Simulation summary

At the HSE06 level, a neutral carbon self-interstitial in Mo₂W₃NbC₃ [P3m1] (36-atom cell, from the pure elements) (remark: doubtful: it includes the strain energy of another functional's geometry) shows a defect formation energy of 0.9 eV.

At the HISS level, a 2D sheet of ThOPo [P4/nmm] (1 layer) shows an electron affinity of 4.1 eV.

At the PET-MAD-S 1.6 (machine-learned potential) level, Hf₆CN₅ [Cmmm] shows an energy of formation of -1.8 eV per atom.

At the PBEsol level, the (101̄1) face of Mg₂BaP₂O₈ [P3̄] (4.0 Å film) shows an electron affinity of 2.2 eV.

At the r²SCAN+rVV10 level, ordered CSi₀.₅Ge₂.₅ [Pm] shows a density of states within about 0.4 eV of the Fermi level of 0.049 states/eV per atom.

At the PBEsol level, Zr₃TeSe₂ [R32] shows a volume of 21 Å³ per atom.

According to PBEsol, the (100) face of ordered In₀.₈Al₀.₂P₀.₈Sb₀.₂ [I4̄m2] (4.2 Å film) has an ionization potential of 4.6 eV.

At the MS1 level, Fe substituting for V (site 2 of 2) in V2Ir3Pt3 [P-6m2] (1 in 6) shows a spin polarisation near the Fermi level of 17.77 %, a net spin moment of the cell of 6.244 μB and a largest spin moment on one atom of 3.409 μB.

At the HSE06 level, the (101̄1) face of STO [R3̄] (8.9 Å film) shows a surface energy of 0.7 J/m².

At the MACE-MPA-0 (machine-learned potential) level, neutral nitrogen at an interstitial site in In₃Co₂Zr₃ [P31m] (24-atom cell, from the pure elements) shows a defect formation energy of -1.9 eV.

According to rigid-ion Morse (force field), Ba₃SiGe₂O₉ [R3̄m] has a volume of 13 Å³ per atom.

At the BEEF-vdW level, the (101̄0) face of Sn₃Ni₂RhLa₃ [P6̄2m] (12.8 Å film) shows a density of states within about 0.2 eV of the Fermi level of 0.577 states/eV per atom.

At the HSE12s level, the (100) face of alpha-PdTi (9.1 Å film) (remark: doubtful: it includes the strain energy of another functional's geometry) shows a surface energy of 1.8 J/m².

According to HSEsol, AlFe₂Hf [Immm] (remark: doubtful: the run may have ended in a false, metastable or unconverged electronic or spin state) has a volume of 13 Å³ per atom.

According to PBEsol, a (010) thin film of Al₅Fe₆Mn (about 12 Å thick ({110} on the underlying cubic axes), with Ga for the outermost Al) has a work function of 4.8 eV.

According to PBEsol, a (110) film of LaCN2F (about 13 Å thick (on the ordered crystal's own axes)) has a lattice constant a of 6.413 Å, a lattice constant b of 6.663 Å, a mean distance to the nearest neighbour of 1.684 Å and a height between the outermost atoms of 11.90 Å.